{"formula": "K3Ta2PbO9", "sg": "P-3m1", "case": "neutral Pb-on-Ta antisite, 30-atom cell", "xc": "r2SCAN meta-GGA", "average displacement of first-nearest-neighbor atoms away from the defect site [Å]": 0.118, "greatest distance moved by any host atom [Å]": 0.130}
{"formula": "ordered In0.875Ga0.125P0.375As0.625", "sg": "P1", "case": "neutral vacant As site (site 3 of 5), 32-atom cell", "xc": "r2SCAN meta-GGA", "average displacement of first-nearest-neighbor atoms away from the defect site [Å]": -0.224, "greatest distance moved by any host atom [Å]": 0.710}
{"formula": "PdNi3GeSi3", "sg": "Pm", "case": "neutral vacant Pd site, 32-atom cell", "xc": "r2SCAN meta-GGA", "average displacement of first-nearest-neighbor atoms away from the defect site [Å]": -0.081, "greatest distance moved by any host atom [Å]": 0.199}
{"formula": "ordered Ga0.25Al0.75P0.5As0.5", "sg": "Cmm2", "case": "neutral vacant P site, 32-atom cell", "xc": "r2SCAN meta-GGA", "average displacement of first-nearest-neighbor atoms away from the defect site [Å]": -0.162, "greatest distance moved by any host atom [Å]": 0.225}
{"formula": "LaRh2Cu4", "sg": "I4/mmm", "case": "neutral Rh-on-Cu antisite, 28-atom cell", "xc": "r2SCAN meta-GGA", "average displacement of first-nearest-neighbor atoms away from the defect site [Å]": 0.022, "greatest distance moved by any host atom [Å]": 0.046}
{"formula": "In2Ga3N5", "sg": "Imm2", "case": "neutral Ga-on-In antisite, 30-atom cell", "xc": "HSE06 hybrid DFT", "average displacement of first-nearest-neighbor atoms away from the defect site [Å]": -0.150, "greatest distance moved by any host atom [Å]": 0.161}
{"formula": "Mg3Cd3S2Se4", "sg": "Cm", "case": "neutral vacant Mg site (site 2 of 3), 36-atom cell", "xc": "r2SCAN meta-GGA", "average displacement of first-nearest-neighbor atoms away from the defect site [Å]": -0.030, "greatest distance moved by any host atom [Å]": 0.179}
{"formula": "K2InBiCl6", "sg": "R3", "case": "neutral In-on-K antisite (site 1 of 2), 30-atom cell", "xc": "r2SCAN meta-GGA", "average displacement of first-nearest-neighbor atoms away from the defect site [Å]": 0.056, "greatest distance moved by any host atom [Å]": 0.320}